Calculated properties

| Crystal | System | Theory | Remark | Result |
|---|---|---|---|---|
| amorphous oxide with a metal composition of In:Ga:Zn = 3:2:1 | In atom (bonded to 6 O; 3.17 Å from the defect) at an O vacancy (charge 0; the missing O was bonded to 2 In, 1 Ga and 1 Zn; nearest metals Zn at 1.5 Å, Ga at 1.7 Å, In at 2.2 Å, In at 2.7 Å and In at 3.2 Å) | DFT-r2SCAN | such values missed their lab check, which had only other elements; a learned potential made the glass; the sign means little, as η is near 1 | indium-115 quadrupolar coupling C_Q 277 MHz; asymmetry parameter η of the electric field gradient tensor 0.91 |
| amorphous oxide with a metal composition of In:Ga:Zn = 2:3:1 | In atom (bonded to 5 O at 2.07 to 2.19 Å), defect-free quenched configuration #8 | r²SCAN with semicore states | such values missed their lab check, which had only other elements; a learned potential made the glass | indium-115 quadrupolar coupling C_Q 208 MHz |
| non-crystalline In-Ga oxide of metal composition In:Ga = 2:1 | In atom (bonded to 5 O; to 6 O without the defect; 2.60 Å from the defect) at interstitial H (charge -1; as H on metal; nearest metals Ga at 1.6 Å, In at 2.1 Å, In at 2.6 Å, In at 3.2 Å and In at 3.5 Å) | LAK on r²SCAN geometries | such values missed their lab check, which had only other elements; a learned potential made the glass; usually not the lowest form at this charge; the sign means little, as η is near 1 | indium-115 quadrupolar coupling C_Q -314 MHz |
| amorphous In-Zn oxide (In:Zn = 2:1) | In atom (bonded to 5 O and 1 H; to 5 O without the defect; 2.06 Å from the defect) at interstitial H (charge -1; as H on metal; nearest metals In at 2.0 Å, In at 2.1 Å, In at 2.8 Å, In at 3.0 Å and Zn at 3.0 Å) | HSE06 on r²SCAN geometries | such values missed their lab check, which had only other elements; a learned potential made the glass; usually not the lowest form at this charge; includes a lasting rearrangement of the glass | indium-115 quadrupolar coupling C_Q 153 MHz |
| non-crystalline In-Zn oxide of metal composition In:Zn = 5:1 | In atom (neighbours O at 2.18, 2.20, 2.22, 2.26 and 2.32 Å; H at 1.78 Å; nearest metal In at 3.08 Å; 1.78 Å from the defect) at interstitial H (charge -1; as H on metal; nearest metals In at 1.8 Å, In at 2.3 Å, In at 2.5 Å, In at 3.1 Å and In at 3.1 Å) | DFT-r2SCAN | such values missed their lab check, which had only other elements; a learned potential made the glass; usually not the lowest form at this charge; includes a lasting rearrangement of the glass | indium-115 quadrupolar coupling C_Q -266 MHz; asymmetry parameter η of the electric field gradient tensor 0.71 |
| non-crystalline In-Ga oxide of metal composition In:Ga = 1:1 | In atom (bonded to 5 O; 3.44 Å from the defect) at interstitial H (charge -1; as a hydroxyl; nearest metals Ga at 2.3 Å, Ga at 2.5 Å, In at 2.5 Å, In at 3.2 Å and In at 3.2 Å) | DFT-r2SCAN | such values missed their lab check, which had only other elements; a learned potential made the glass; metals trap two of the electrons, and in HSE06 such forms are almost never as stable as charge +1; includes a lasting rearrangement of the glass | indium-115 quadrupolar coupling C_Q 199 MHz; asymmetry parameter η of the electric field gradient tensor 0.84 |
| amorphous In2O3 | In atom (bonded to 6 O at 2.11 to 2.27 Å), defect-free, quenched sample 5 | r²SCAN with semicore states | such values missed their lab check, which had only other elements; a learned potential made the glass | indium-115 quadrupolar coupling C_Q -150 MHz |
| low-density amorphous InGaZnO4 (4.75 g/cm³) | In atom (with a share of the trapped electrons; neighbours O at 2.16, 2.23, 2.25, 2.41 and 2.43 Å; nearest metal Zn at 2.91 Å; 1.75 Å from the defect) at an O vacancy holding one H (charge -1; as H on metal; the missing O was bonded to 3 In; nearest metals In at 1.7 Å, In at 1.7 Å, In at 2.2 Å, Zn at 3.1 Å and Zn at 3.3 Å) | DFT-r2SCAN | such values missed their lab check, which had only other elements; a learned potential made the glass; it may ionize in a larger cell; metals trap two of the electrons, and in HSE06 such forms are almost never as stable as charge +1 | indium-115 quadrupolar coupling C_Q 184 MHz; asymmetry parameter η of the electric field gradient tensor 0.56 |
| amorphous oxide with a metal composition of In:Ga:Zn = 10:1:1 | In atom (bonded to 6 O at 2.09 to 2.56 Å), defect-free quenched configuration #7 | LAK on r²SCAN geometries | such values missed their lab check, which had only other elements; a learned potential made the glass | indium-115 quadrupolar coupling C_Q 182 MHz |
| amorphous In-Ga-Zn oxide (In:Ga:Zn = 4:1:1) | In atom (bonded to 5 O; to 6 O without the defect; 2.52 Å from the defect) at an O vacancy holding one H (charge +1; as H on metal; the missing O was bonded to 2 In, 1 Ga and 1 Zn; nearest metals Ga at 1.6 Å, Zn at 2.1 Å, In at 2.4 Å, In at 2.5 Å and Ga at 3.2 Å) | HSE06 on r²SCAN geometries | such values missed their lab check, which had only other elements; a learned potential made the glass | indium-115 quadrupolar coupling C_Q -142 MHz |
| non-crystalline In-Ga oxide of metal composition In:Ga = 3:1 | In atom (neighbours O at 2.12, 2.15, 2.18, 2.26 and 2.34 Å; H at 1.90 Å; nearest metal In at 3.22 Å; 1.9 Å from the defect) at two interstitial H from a split H2 (charge 0; as one H on metal and a hydroxyl; the metals nearest to either H are In at 1.9 Å, In at 2.4 Å, Ga at 2.4 Å, In at 2.5 Å and In at 2.9 Å) | LAK on r²SCAN geometries | such values missed their lab check, which had only other elements; a learned potential made the glass | indium-115 quadrupolar coupling C_Q 105 MHz; asymmetry parameter η of the electric field gradient tensor 0.46 |
| amorphous oxide with a metal composition of In:Ga:Zn = 3:1:1 | In atom (bonded to 5 O at 2.00 to 2.25 Å), defect-free quenched configuration #7 | r²SCAN with semicore states | such values missed their lab check, which had only other elements; a learned potential made the glass | indium-115 quadrupolar coupling C_Q -251 MHz |